HSE12 run on cubic SiN₂ (Pa-3, cubic), +2.4% axial strain in the [001] direction finished: computed smallest direct gap = 7.692 eV
DFT-HSE06 run on tetragonal Ba₆SiGeO₂ (I-42m, tetragonal), -1.5% axial strain in the [110] direction finished: computed smallest direct gap = 0.313 eV
SCAN0 run on Cs4K2SbP (P-6m2), +2% uniaxial strain along [0001] finished: computed smallest direct gap = 1.548 eV
rev-vdW-DF2 run on trigonal CuSc₂AlO₅ (P3m1, trigonal), constrained to the CuGa₂AlO₅ lattice finished: computed smallest direct gap = 0.193 eV
HSE06+D3 run on trigonal AlPGeS (P3m1, trigonal), constrained to the AlPSiS lattice finished: computed smallest direct gap = 2.800 eV, shear modulus (Hill average) = 19.69 GPa, Young's modulus (Hill average) = 50.27 GPa, elastic constant C11 = 149.8 GPa, elastic constant C12 = 35.73 GPa, elastic constant C13 = 10.45 GPa
DFT-HSE06 run on SnO (Pca21), -1.5% uniaxial strain along [100] finished: computed smallest direct gap = 2.852 eV, hole mass (harmonic mean over directions) = 0.764 m_e, median energy of the optical transitions = 5.023 eV; vs experiment: unstrained SnO (P4/nmm): smallest direct gap = 2.5 eV
DFT-HSE06 run on monoclinic Sr₂GaSiAs (P2₁/m, monoclinic) finished: computed smallest direct gap = 0.904 eV
DFT-HSE06 run on triclinic Ta₃NbO₁₀ (P1, triclinic), +3% axial strain in the [100] direction finished: computed smallest direct gap = 4.594 eV